DFT results

hybrid DFT (HSE06) gives Na2Co(SeO4)2 (P-1) a calculated minimum direct band gap of 4.50 eV.
hybrid DFT (HSE06) gives Bi5O7F (C2/m) a calculated minimum direct band gap of 3.51 eV, a bandgap calculated with spin–orbit coupling (SOC) of 3.12 eV and a calculated SOC-corrected minimum direct gap of 3.35 eV.